Computed values

monoclinic Ag8 Pd3(100) surface (C2/m, no. 12), 8.6 Å film / PBEsol / calculated band gap: 0.00 eV
orthorhombic As1 In3 S1 Se2(100) surface (Pmn21, no. 31), 6.2 Å film / PBEsol / ionization potential: 5.50 eV
cubic La1 Mg1 Rh4 (F-43m, no. 216) / MS-PBEl / density of states within about 0.4 eV of the Fermi level: 0.941 states/eV per atom
V8N (P42/mnm) / LDA (remark: doubtful: it includes the strain energy of another functional's geometry) / formation energy: -0.47 eV/atom